formula & symmetry & system & theory & remark & result & experiment \\
\hline
Mo$_4$S$_3$Se$_5$ & P3m1, trigonal & Nb$_{Mo}$ center (site 1 of 4), sublattice concentration 1/12 & DFT-LDA & doubtful & total spin magnetic moment of the cell 0.000 μ_B; largest atomic spin magnetic moment 0.000 μ_B & - \\
InGaPSb & R3m, rhombohedral & (11-20) surface plane, 8.6 Å slab & DFT (PBE) & - & valence band maximum below the vacuum level 4.80 eV & - \\
wurtzite InN & P6$_3$mc, hexagonal & (11-20) surface plane, 9.0 Å slab & PW91 & - & theoretical minimum direct band gap 0.420 eV & bulk InN (P63mc): band gap 0.7 eV (300 K, direct) \\
lacunar spinel Mo$_4$GaSe$_8$ & - & - & r2SCAN meta-GGA & doubtful: it includes the strain energy of another functional's geometry & E$_f$ -0.68 eV per atom & - \\
InGaAsSb & R3m, rhombohedral & (11-20) surface plane, 8.8 Å slab & DFT (PBE) & - & theoretical minimum direct band gap 0.771 eV & - \\
GeCr$_2$SiTe$_6$ & R3, rhombohedral & - & r²SCAN+rVV10 & - & largest atomic spin magnetic moment 3.244 μ_B & - \\
ZrTiCoSi$_2$ & I-4m2, tetragonal & Nb$_{Zr}$ center, sublattice concentration 1/5 & r2SCAN meta-GGA & - & average DOS within approximately ±0.4 eV of the Fermi level 0.596 states/eV per atom; electron spin polarization in an energy window around E$_F$ 29.49 %; total spin magnetic moment of the cell 8.808 μ_B; largest atomic spin magnetic moment 1.306 μ_B & - \\
Hf$_2$Ti$_2$NbN$_5$ & R3m, rhombohedral & Zr$_{Hf}$ center (site 1 of 2), x_Zr = 25% & r2SCAN meta-GGA & - & average DOS within approximately ±0.4 eV of the Fermi level 0.370 states/eV per atom & - \\
Fe$_6$Co$_5$Ni & Cmmm, orthorhombic & - & DFT (PBEsol) & - & average DOS within approximately ±0.4 eV of the Fermi level 0.947 states/eV per atom; electron spin polarization in an energy window around E$_F$ -66.05 %; largest atomic spin magnetic moment 2.705 μ_B & - \\
MnP-type NiSi & - & (100) surface plane, 5.1 Å slab & DFT (PBEsol) & - & average DOS within approximately ±0.2 eV of the Fermi level 0.723 states/eV per atom & - \\
Ti3Ta2Si3 & Ama2 & Sb substituting for Si (site 3 of 3), 1 in 12 & SevenNet-0 (machine-learned potential) & - & ΔE$_{sub}$ 1.31 eV & - \\
BaTiO3 & Pm & - & DFT (PBEsol) & - & unit-cell parameter a 4.026 Å; unit-cell edge length b 3.961 Å; lattice parameter c 4.028 Å & - \\
Al$_2$AsP & P-4m2, tetragonal & Cd$_{Al}$ center, sublattice concentration 1/16 & revPBE+D3(BJ) & - & theoretical largest energy gap near the Fermi level 1.176 eV; theoretical energy separation between the highest filled and lowest empty states 0.000 eV & - \\
W2Se3S & Cm & sheet, 1 layer & PBE+D3(BJ) & - & cleaving energy 0.56 J/m2 & - \\
K$_2$H$_4$PN & Pm, monoclinic & - & DFT (PBEsol) & doubtful: it includes the strain energy of another functional's geometry & ΔH$_{mix}$ relative to KH$_2$N (P21/m) and KH$_2$P (P21/m) 11.38 meV per atom & - \\
Cu$_3$AgO$_2$ & R-3m, rhombohedral & - & MACE-MPA-0 (machine-learned potential) & - & incompressibility 72 GPa & - \\
Al3AsSb2 & P3m1 & Ge substituting for Sb (site 2 of 2), 12.5% Ge & DFT (PBEsol) & - & unit-cell parameter a 4.197 Å; lattice parameter c 10.41 Å; average distance from the dopant site to its 4 nearest neighbors 2.459 Å; relative change in volume per atom -1.912 % & - \\
MgAl2SiO6 & P-3m1 & neutral Mg vacancy, 40-atom cell & PBE+D3(BJ) & - & average displacement of first-nearest-neighbor atoms away from the defect site 0.117 Å; maximum displacement of a host atom from its unrelaxed position 0.117 Å & - \\
CoI$_2$ & P-3m1, trigonal & 2D form, N = 4 layers & DFT-LDA & - & net magnetization 0.34 μ_B/atom & - \\
hexagonal Pd$_2$Si & - & - & SCAN & doubtful: it includes the strain energy of another functional's geometry & E$_f$ -0.75 eV per atom & formation enthalpy -240 kJ/mol (298 K) \\
HfCoSi & - & (110) film, about 8 Å thick (on the ordered crystal's own axes), with Fe for the outermost Co & DFT (PBE) & - & largest atomic spin magnetic moment 1.050 μ_B & - \\
NaInF$_4$ & R-3m, rhombohedral & (11-20) surface plane, 3.9 Å slab & HSE06@PBE & - & valence band maximum below the vacuum level 10.24 eV & - \\
TiGeO4 & Cmmm & (010) surface, 9.6 Å film & r²SCAN+rVV10 & doubtful: it includes the strain energy of another functional's geometry & γ$_{surf}$ 1.54 J/m2 & - \\
TaN & P-62m, hexagonal & (10-10) surface plane, 16.4 Å slab & PET-OMat-S (machine-learned potential) & - & γ$_{surf}$ 2.12 J/m2 & - \\
TaMoN$_2$ & P-3m1, trigonal & (10-10) surface plane, 5.0 Å slab & SevenNet-0 (machine-learned potential) & - & γ$_{surf}$ 1.10 J/m2 & - \\
InGa$_2$Sb$_3$ & I-4m2, tetragonal & (100) surface plane, 8.8 Å slab & r²SCAN+rVV10 & - & valence band maximum below the vacuum level 4.71 eV & - \\
MnS & R-3m, rhombohedral & Fe$_{Mn}$ center, sublattice concentration 1/14 & DFT-LDA & - & total spin magnetic moment of the cell 1 μ_B; largest atomic spin magnetic moment 4.095 μ_B & - \\
VSe & - & (11-20) film, about 7 Å thick, with P for the outermost Se & DFT (PBEsol) & - & workfunction 4.91 eV & - \\
ScBiSb$_2$Te$_6$ & Cm, monoclinic & 2D form, N = 2 layers & HSE06 hybrid DFT & - & theoretical minimum direct band gap 0.832 eV & - \\
AuCu3-type ScIn$_3$ & - & - & DFT (PBE) & - & average DOS within approximately ±0.2 eV of the Fermi level 0.492 states/eV per atom & - \\
bulk Janus 3R-MoSSe & - & 2D form, thickness 1 layer & DFT-LDA & doubtful & m$_e$* 0.54 m0 & - \\
Ge$_5$SiN$_8$ & I-4, tetragonal & neutral Si$_{i}$ center, simulation box of 28 atoms & DFT (PBE) & - & maximum displacement of a host atom from its unrelaxed position 1.016 Å & - \\